r2SCAN meta-GGA run on C15 Mg₂La, neutral La monovacancy (VLa), 24-atom supercell, La-rich conditions finished: formation energy = 2.16 eV
r2SCAN meta-GGA run on Ga₂AlAsSb₂ (space group No. 156), neutral Al monovacancy (VAl), 24-atom host supercell, chemical potentials taken from the elemental phases (remark: doubtful) finished: formation energy = 2.56 eV
r²SCAN+D3(BJ) run on ordered Mg₀.₅Zn₀.₅SiN₂ (space group No. 7), neutral Si monovacancy (VSi) (site 2 of 2), 32-atom host supercell, chemical potentials taken from the elemental phases (remark: doubtful: it includes the strain energy of another functional's geometry) finished: formation energy = 11.47 eV
optB86b-vdW run on Ta-Mo compound TaMo (space group No. 166), neutral Mo on the Ta site (MoTa) (next to 2 Mo and 6 Ta), 32-atom supercell, Ta-rich conditions (remark: doubtful: it includes the strain energy of another functional's geometry) finished: formation energy = -0.15 eV
r²SCAN+rVV10 run on TaMoS₂Se₂ (space group No. 187), neutral Ta monovacancy (VTa), -3% biaxial epitaxial strain on (0001) (ordered-phase indexing), 24-atom simulation cell, elemental phases as reference (remark: doubtful: it includes the strain energy of another functional's geometry) finished: formation energy = 2.90 eV
r2SCAN meta-GGA run on HfWO5 (space group Pmc21), neutral Xe interstitial, 28-atom cell, from the pure elements (remark: doubtful: it includes the strain energy of another functional's geometry) finished: formation energy = 0.85 eV
vdW-DF run on strontium zirconium ruthenium oxide (Sr₂ZrRuO₆) (space group No. 87), neutral O monovacancy (VO) (4-fold site), 30-atom host supercell, chemical potentials taken from the elemental phases (remark: doubtful: it includes the strain energy of another functional's geometry) finished: formation energy = 4.60 eV
LAK run on willemite-II Si3N4 (space group I-43d), neutral N vacancy, 28-atom cell, Si-rich (remark: doubtful: it includes the strain energy of another functional's geometry) finished: formation energy = 4.12 eV
DFT (PBEsol) run on diamond-cubic germanium, neutral single vacancy (VGe), 32-atom host supercell, chemical potentials taken from the elemental phases finished: formation energy = 2.49 eV; vs experiment: Ge (diamond cubic, Fd-3m): vacancy formation energy = 2 eV (approximate, charged vacancies, quenching)
MACE-MPA-0 (machine-learned potential) run on V2MnFe (space group P4/mmm), neutral Fe-on-V antisite, 32-atom cell, from the pure elements finished: formation energy = 0.69 eV
PET-MAD-S 1.6 (machine-learned potential) run on RuPtGeSi (space group No. 4), neutral Si monovacancy (VSi), 32-atom host supercell, chemical potentials taken from the elemental phases finished: formation energy = 1.18 eV
rev-vdW-DF2 run on niobium tungsten telluride (NbWTe₄) (space group No. 187), neutral native Nb interstitial (Nbᵢ), 24-atom host supercell, chemical potentials taken from the elemental phases finished: formation energy = 1.21 eV
r²SCAN+rVV10 run on B2CSe (space group R3m), neutral B-on-C antisite, 28-atom cell, from the pure elements (remark: doubtful: it includes the strain energy of another functional's geometry) finished: formation energy = 1.21 eV
DFT-LDA run on M'-type yttrium tantalate, neutral Y monovacancy (VY), 24-atom host supercell, chemical potentials taken from the elemental phases (remark: doubtful: it includes the strain energy of another functional's geometry) finished: formation energy = 15.57 eV
MACE-MPA-0 (machine-learned potential) run on Ta2WMoS8 (space group Pmm2), neutral S vacancy (next to 1 Mo and 2 Ta), 24-atom cell, from the pure elements (remark: doubtful: it includes the strain energy of another functional's geometry) finished: formation energy = 2.60 eV
PET-OMat-S (machine-learned potential) run on ordered Mg₀.₅Cd₀.₂₅Hg₀.₂₅Te (space group No. 1), neutral Hg monovacancy (VHg), 32-atom host supercell, chemical potentials taken from the elemental phases finished: formation energy = 1.94 eV